Within LAK on r2SCAN geometries, an O atom (bonded to 3 In and 1 Zn at 1.97 to 2.24 Å) in low-density amorphous InGaZnO4 (5.53 g/cm³) (quenched sample no. 7, free of defects) (remark: such values missed their lab check; a learned potential made the glass) is found to have a quadrupole coupling C_Q of ¹⁷O of -2.01 MHz.
Within LAK on r2SCAN geometries, an O atom (bonded to 2 Ga and 2 Zn at 1.84 to 2.44 Å) in a-InGaZnO (In:Ga:Zn = 1:2:1) (quenched sample no. 1, free of defects) (remark: such values missed their lab check; a learned potential made the glass) is found to have a quadrupole coupling C_Q of ¹⁷O of 3.74 MHz.
An O atom (bonded to 2 Ga and 1 Zn at 1.80 to 1.92 Å) in amorphous In-Ga-Zn oxide (In:Ga:Zn = 1:3:2) (defect-free, quenched sample 2) was studied in LAK on r2SCAN geometries (remark: such values missed their lab check; a learned potential made the glass), where its quadrupole coupling C_Q of ¹⁷O equals 5.04 MHz.
Within r2SCAN, an O atom (bonded to 1 In, 1 Ga and 1 Zn; 3.53 Å from the defect) at an O vacancy holding one H (charge -1; as H on metal; the missing O was bonded to 2 In and 1 Ga; nearest metals Ga at 1.8 Å, In at 2.2 Å, In at 2.2 Å, Ga at 3.4 Å and In at 3.5 Å) in a-InGaZnO (In:Ga:Zn = 2:3:1) (remark: such values missed their lab check; a learned potential made the glass; it may ionize in a larger cell; metals trap two of the electrons, and in HSE06 such forms are almost never as stable as charge +1; includes a lasting rearrangement of the glass; the sign means little, as η is near 1) is found to have a quadrupole coupling C_Q of ¹⁷O of 3.86 MHz and a field-gradient asymmetry η of 0.93.